compound	theory	remark	calculated band-gap energy of the gate insulator [eV]
amorphous BeHfO3 on 4H-SiC	dielectric-dependent PBE0	a learned potential made the glass	6.545
a-Nd<sub>0.6</sub>Ta<sub>0.4</sub>O<sub>1.16</sub>N<sub>0.5</sub>/GaN insulator-semiconductor interface	dielectric-dependent PBE0	a learned potential made the glass; 4f levels left out	4.185
amorphous Al0.5Y0.5O1.09N0.27 on GaN	dielectric-dependent PBE0	a learned potential made the glass	4.893
amorphous AlTaO4 on GaAs	dielectric-dependent PBE0	a learned potential made the glass; this method failed its lab check	6.361
a-Nb<sub>0.9</sub>Er<sub>0.1</sub>O<sub>1.75</sub>N<sub>0.44</sub>/4H-SiC insulator-semiconductor interface	dielectric-dependent PBE0	a learned potential made the glass; 4f levels left out	3.813
a-Hf<sub>0.6</sub>Si<sub>0.4</sub>O<sub>1.45</sub>N<sub>0.36</sub>/GaN insulator-semiconductor interface	dielectric-dependent PBE0	a learned potential made the glass	5.738
amorphous Ge0.6Mg0.4O1.6 on 4H-SiC	dielectric-dependent PBE0	a learned potential made the glass	6.102
a-Si<sub>2</sub>Ta<sub>2</sub>O<sub>9</sub>/single-layer MoS<sub>2</sub> insulator-semiconductor interface	dielectric-dependent PBE0	a learned potential made the glass; this method failed its lab check	6.758
a-Zr<sub>0.6</sub>Si<sub>0.4</sub>O<sub>2</sub>/InGaAs<sub>2</sub> insulator-semiconductor interface	dielectric-dependent PBE0	a learned potential made the glass; this method failed its lab check	6.727
a-Ca<sub>0.7</sub>Y<sub>0.3</sub>O<sub>1.15</sub>/4H-SiC insulator-semiconductor interface	dielectric-dependent PBE0	a learned potential made the glass	5.144
a-P<sub>0.8</sub>Y<sub>0.2</sub>O<sub>2.3</sub>/GaN insulator-semiconductor interface	dielectric-dependent PBE0	a learned potential made the glass	9.274
amorphous Hf0.8P0.2O2.1 on GaN	dielectric-dependent PBE0	a learned potential made the glass	6.957
a-Ba<sub>2</sub>P<sub>2</sub>O<sub>7</sub>/4H-SiC insulator-semiconductor interface	dielectric-dependent PBE0	a learned potential made the glass	7.817
a-Ba<sub>0.6</sub>La<sub>0.4</sub>O<sub>1.2</sub>/InGaAs<sub>2</sub> insulator-semiconductor interface	dielectric-dependent PBE0	a learned potential made the glass; this method failed its lab check	4.113
amorphous Ca0.5Si0.5O1.29N0.14 on 4H-SiC	dielectric-dependent PBE0	a learned potential made the glass	6.689
a-Lu<sub>0.8</sub>Hf<sub>0.2</sub>O<sub>1.6</sub>/GaN insulator-semiconductor interface	dielectric-dependent PBE0	a learned potential made the glass	5.814
a-Y<sub>0.6</sub>Al<sub>0.4</sub>O<sub>1.5</sub>/GaN insulator-semiconductor interface	dielectric-dependent PBE0	a learned potential made the glass	6.206
a-Mg<sub>0.8</sub>Nb<sub>0.2</sub>O<sub>1.11</sub>N<sub>0.12</sub>/single-layer MoTe<sub>2</sub> insulator-semiconductor interface	dielectric-dependent PBE0	a learned potential made the glass; this method failed its lab check	5.411
a-Ga<sub>0.9</sub>Mg<sub>0.1</sub>O<sub>1.45</sub>/4H-SiC insulator-semiconductor interface	dielectric-dependent PBE0	a learned potential made the glass	4.825
a-Ca<sub>0.8</sub>Ta<sub>0.2</sub>O<sub>1.11</sub>N<sub>0.12</sub>/GaN insulator-semiconductor interface	dielectric-dependent PBE0	a learned potential made the glass	4.711
a-Si<sub>3</sub>N<sub>4</sub>/AlGaAs<sub>2</sub> insulator-semiconductor interface	dielectric-dependent PBE0	a learned potential made the glass; this method failed its lab check	4.655
a-SrZrO<sub>3</sub>/GaN insulator-semiconductor interface	dielectric-dependent PBE0	a learned potential made the glass	5.605
a-TiO<sub>2</sub>/InAlAs<sub>2</sub> insulator-semiconductor interface	dielectric-dependent PBE0	a learned potential made the glass; this method failed its lab check	4.660
amorphous Ta0.9Sm0.1O2.4 on monolayer WS2	dielectric-dependent PBE0	a learned potential made the glass; this method failed its lab check; 4f levels left out	5.673